Simulation summary

Task: estimate the hybrid DFT (HSE06) result for Cr replacing Ge in rutile germanium(IV) oxide (charge -1, spin 3/2, about D2h symmetry, nucleus: O with 2 Ge at 1.84 to 1.86 Å and 1 Cr at 1.94 Å, 1.94 Å from the atom with the most spin, mean of 4 alike).
Answer: smallest-magnitude principal value of the ¹⁷O hyperfine tensor 0.47 MHz, ¹⁷O principal hyperfine coupling constant (middle by magnitude) 3.95 MHz, largest-magnitude principal value of the ¹⁷O hyperfine tensor 5.56 MHz and core-polarisation term of the isotropic ¹⁷O HFCC 0.18 MHz